amorphous In-Ga-Zn oxide (In:Ga:Zn = 2:3:1), Zn atom (bonded to 4 O at 1.94 to 2.10 Å), defect-free, quenched sample 4
functional: HSE06 on r²SCAN geometries
remark: such values missed their lab check; a learned potential made the glass
quadrupole coupling C_Q of ⁶⁷Zn: 21.7 MHz

amorphous oxide of In and Zn in the atomic ratio 1:1, Zn atom (bonded to 4 O; 3.19 Å from the defect) at an O vacancy with one H 4.1 Å away (charge -1; as H on metal; the missing O was bonded to 2 In and 2 Zn; the metals nearest to the vacant site are Zn at 1.6 Å, In at 1.8 Å, In at 2.5 Å, In at 3.1 Å and Zn at 3.3 Å)
functional: LAK on r²SCAN geometries
remark: such values missed their lab check; a learned potential made the glass; metals trap two of the electrons, and in HSE06 such forms are almost never as stable as charge +1
quadrupole coupling C_Q of ⁶⁷Zn: 17.2 MHz

amorphous oxide with a metal composition of In:Ga:Zn = 3:1:2, Zn atom (bonded to 4 O; 2.48 Å from the defect) at an O vacancy holding two H (charge +2; as one H on metal and a hydroxyl; the missing O was bonded to 4 In; nearest metals In at 2.1 Å, In at 2.3 Å, In at 2.3 Å, In at 2.6 Å and Ga at 3.5 Å)
functional: LAK on r²SCAN geometries
remark: such values missed their lab check; a learned potential made the glass
quadrupole coupling C_Q of ⁶⁷Zn: -21.2 MHz

amorphous In-Ga-Zn oxide (In:Ga:Zn = 5:1:6), Zn atom (bonded to 5 O at 1.98 to 2.21 Å), defect-free, quenched sample 5
functional: r²SCAN
remark: such values missed their lab check; a learned potential made the glass
quadrupole coupling C_Q of ⁶⁷Zn: -18.2 MHz
field-gradient asymmetry η: 0.70

amorphous oxide of In and Zn in the atomic ratio 1:2, Zn atom (bonded to 4 O; to 5 O without the defect; 2.65 Å from the defect) at interstitial H (charge -1; as a hydroxyl; nearest metals Zn at 2.5 Å, Zn at 2.6 Å, Zn at 2.6 Å, In at 2.7 Å and In at 2.7 Å)
functional: r²SCAN
remark: such values missed their lab check; a learned potential made the glass; it may ionize in a larger cell; metals trap two of the electrons, and in HSE06 such forms are almost never as stable as charge +1; includes a lasting rearrangement of the glass
quadrupole coupling C_Q of ⁶⁷Zn: 19.7 MHz
field-gradient asymmetry η: 0.82

amorphous oxide with a metal composition of In:Ga:Zn = 4:1:1, Zn atom (bonded to 5 O at 1.96 to 2.34 Å), undefected host, quenched structure no. 6
functional: r²SCAN
remark: such values missed their lab check; a learned potential made the glass
quadrupole coupling C_Q of ⁶⁷Zn: -15.5 MHz
field-gradient asymmetry η: 0.80

amorphous oxide with a metal composition of In:Ga:Zn = 1:3:6, Zn atom (bonded to 4 O; 3.07 Å from the defect) at an O vacancy holding one H (charge -1; as H on metal; the missing O was bonded to 4 Zn; nearest metals Zn at 1.6 Å, Zn at 1.8 Å, Zn at 1.8 Å, Zn at 2.3 Å and Zn at 3.1 Å)
functional: HSE06 on r²SCAN geometries
remark: such values missed their lab check; a learned potential made the glass; metals trap two of the electrons, and in HSE06 such forms are almost never as stable as charge +1
quadrupole coupling C_Q of ⁶⁷Zn: 18.5 MHz

amorphous In-Zn oxide (In:Zn = 1:3), Zn atom (bonded to 4 O; to 5 O without the defect; 3.95 Å from the defect) at an O vacancy (charge +2; the missing O was bonded to 4 Zn; nearest metals Zn at 1.9 Å, Zn at 2.1 Å, Zn at 2.4 Å, Zn at 2.9 Å and Zn at 2.9 Å)
functional: r²SCAN
remark: such values missed their lab check; a learned potential made the glass
quadrupole coupling C_Q of ⁶⁷Zn: 14.5 MHz
field-gradient asymmetry η: 0.52

a-InGaZnO4 (cooling rate 3 K/ps), Zn atom (bonded to 4 O; 2.67 Å from the defect) at an O vacancy with one H 4.4 Å away (charge +1; as H on metal; the missing O was bonded to 2 Ga and 1 Zn; the metals nearest to the vacant site are Ga at 1.8 Å, Ga at 2.0 Å, Zn at 2.7 Å, Zn at 2.9 Å and Zn at 3.2 Å)
functional: HSE06 on r²SCAN geometries
remark: such values missed their lab check; a learned potential made the glass
quadrupole coupling C_Q of ⁶⁷Zn: 31.7 MHz

amorphous oxide with a metal composition of In:Ga:Zn = 1:3:2, Zn atom (bonded to 4 O; 2.82 Å from the defect) at interstitial H (charge -1; as a hydroxyl; nearest metals Zn at 2.4 Å, Zn at 2.4 Å, Zn at 2.4 Å, Ga at 2.6 Å and In at 2.7 Å)
functional: HSE06 on r²SCAN geometries
remark: such values missed their lab check; a learned potential made the glass; metals trap two of the electrons, and in HSE06 such forms are almost never as stable as charge +1; includes a lasting rearrangement of the glass
quadrupole coupling C_Q of ⁶⁷Zn: 9.0 MHz

amorphous In-Ga-Zn oxide (In:Ga:Zn = 10:1:1), Zn atom (bonded to 4 O; 3.69 Å from the defect) at interstitial H (charge -1; as H on metal; nearest metals In at 1.9 Å, In at 2.2 Å, Ga at 2.9 Å, Zn at 2.9 Å and In at 3.1 Å)
functional: LAK on r²SCAN geometries
remark: such values missed their lab check; a learned potential made the glass; usually not the lowest form at this charge
quadrupole coupling C_Q of ⁶⁷Zn: 18.2 MHz

amorphous oxide of Ga and Zn in the atomic ratio 1:5, Zn atom (bonded to 4 O at 2.01 to 2.07 Å), undefected host, quenched structure no. 4
functional: HSE06 on r²SCAN geometries
remark: such values missed their lab check; a learned potential made the glass
quadrupole coupling C_Q of ⁶⁷Zn: -16.7 MHz

amorphous oxide with a metal composition of In:Ga:Zn = 2:1:3, Zn atom (bonded to 5 O; 2.71 Å from the defect) at interstitial H (charge +1; as a hydroxyl; nearest metals In at 2.5 Å, In at 2.6 Å, Ga at 2.6 Å, Zn at 2.7 Å and In at 2.7 Å)
functional: HSE06 on r²SCAN geometries
remark: such values missed their lab check; a learned potential made the glass
quadrupole coupling C_Q of ⁶⁷Zn: -22.6 MHz

amorphous oxide with a metal composition of In:Ga:Zn = 2:1:1, Zn atom (bonded to 6 O; 3.72 Å from the defect) at an O vacancy with one H 2.2 Å away (charge -1; as H on metal; the missing O was bonded to 1 In and 2 Ga; the metals nearest to the vacant site are Ga at 1.0 Å, Ga at 1.8 Å, In at 2.7 Å, In at 3.0 Å and Zn at 3.4 Å)
functional: r²SCAN
remark: such values missed their lab check; a learned potential made the glass; metals trap two of the electrons, and in HSE06 such forms are almost never as stable as charge +1
quadrupole coupling C_Q of ⁶⁷Zn: 14.2 MHz
field-gradient asymmetry η: 0.30

amorphous oxide with a metal composition of In:Ga:Zn = 3:2:1, Zn atom (bonded to 5 O; 3.48 Å from the defect) at an O vacancy (charge +2; the missing O was bonded to 1 In, 2 Ga and 1 Zn; nearest metals In at 2.3 Å, Ga at 2.3 Å, Ga at 2.4 Å, Zn at 2.9 Å and Ga at 3.0 Å)
functional: HSE06 on r²SCAN geometries
remark: such values missed their lab check; a learned potential made the glass; the sign means little, as η is near 1
quadrupole coupling C_Q of ⁶⁷Zn: -15.0 MHz

amorphous oxide with a metal composition of In:Ga:Zn = 5:1:3, Zn atom (bonded to 4 O at 1.90 to 2.01 Å), undefected host, quenched structure no. 5
functional: r²SCAN
remark: such values missed their lab check; a learned potential made the glass
quadrupole coupling C_Q of ⁶⁷Zn: -16.3 MHz
field-gradient asymmetry η: 0.65

amorphous oxide of In and Zn in the atomic ratio 5:1, Zn atom (bonded to 4 O; 3.99 Å from the defect) at an O vacancy holding one H (charge +1; as H on metal; the missing O was bonded to 3 In; nearest metals In at 2.0 Å, In at 2.3 Å, In at 2.3 Å, Zn at 3.0 Å and In at 3.4 Å)
functional: LAK on r²SCAN geometries
remark: such values missed their lab check; a learned potential made the glass
quadrupole coupling C_Q of ⁶⁷Zn: 22.3 MHz

amorphous In-Ga-Zn oxide (In:Ga:Zn = 1:1:4), Zn atom (bonded to 5 O; 3.40 Å from the defect) at an O vacancy holding one H (charge -1; as H on metal; the missing O was bonded to 1 Ga and 2 Zn; nearest metals Ga at 1.6 Å, Zn at 1.7 Å, Zn at 2.3 Å, Zn at 3.1 Å and Zn at 3.2 Å)
functional: r²SCAN
remark: such values missed their lab check; a learned potential made the glass; metals trap two of the electrons, and in HSE06 such forms are almost never as stable as charge +1
quadrupole coupling C_Q of ⁶⁷Zn: -19.9 MHz
field-gradient asymmetry η: 0.88

amorphous In-Ga-Zn oxide (In:Ga:Zn = 1:4:1), Zn atom (bonded to 4 O; 2.73 Å from the defect) at an O vacancy (charge +2; the missing O was bonded to 1 In, 2 Ga and 1 Zn; nearest metals In at 2.4 Å, Ga at 2.5 Å, Zn at 2.7 Å, Ga at 2.8 Å and Zn at 3.2 Å)
functional: LAK on r²SCAN geometries
remark: such values missed their lab check; a learned potential made the glass; includes a lasting rearrangement of the glass
quadrupole coupling C_Q of ⁶⁷Zn: 39.7 MHz

amorphous Ga-Zn oxide (Ga:Zn = 1:1), Zn atom (bonded to 4 O; to 3 O without the defect; 3.67 Å from the defect) at an O vacancy (charge 0; the missing O was bonded to 2 Ga and 1 Zn; nearest metals Ga at 1.5 Å, Ga at 1.7 Å, Ga at 3.5 Å, Ga at 3.6 Å and Zn at 3.6 Å)
functional: r²SCAN
remark: such values missed their lab check; a learned potential made the glass; includes a lasting rearrangement of the glass
quadrupole coupling C_Q of ⁶⁷Zn: -24.8 MHz
field-gradient asymmetry η: 0.78

amorphous oxide of In and Zn in the atomic ratio 2:1, Zn atom (bonded to 4 O; 1.91 Å from the defect) at an O vacancy (charge 0; the missing O was bonded to 1 In and 3 Zn; nearest metals Zn at 1.9 Å, In at 2.2 Å, Zn at 2.3 Å, Zn at 2.3 Å and In at 3.3 Å)
functional: HSE06 on r²SCAN geometries
remark: such values missed their lab check; a learned potential made the glass; includes a lasting rearrangement of the glass
quadrupole coupling C_Q of ⁶⁷Zn: 20.2 MHz

amorphous oxide of Ga and Zn in the atomic ratio 2:1, Zn atom (bonded to 4 O at 1.91 to 2.09 Å) (the lower in coupling of 2 such), undefected host, quenched structure no. 3
functional: r²SCAN
remark: such values missed their lab check; a learned potential made the glass
quadrupole coupling C_Q of ⁶⁷Zn: -24.7 MHz
field-gradient asymmetry η: 0.69

amorphous oxide of Ga and Zn in the atomic ratio 5:1, Zn atom (bonded to 4 O; 3.72 Å from the defect) at an O vacancy (charge 0; the missing O was bonded to 1 Ga and 2 Zn; nearest metals Ga at 1.5 Å, Zn at 1.6 Å, Zn at 2.5 Å, Ga at 3.2 Å and Ga at 3.5 Å)
functional: r²SCAN
remark: such values missed their lab check; a learned potential made the glass
quadrupole coupling C_Q of ⁶⁷Zn: -20.2 MHz
field-gradient asymmetry η: 0.83

amorphous oxide with a metal composition of In:Ga:Zn = 3:1:1, Zn atom (bonded to 5 O at 1.95 to 2.34 Å), undefected host, quenched structure no. 6
functional: HSE06 on r²SCAN geometries
remark: such values missed their lab check; a learned potential made the glass
quadrupole coupling C_Q of ⁶⁷Zn: 22.0 MHz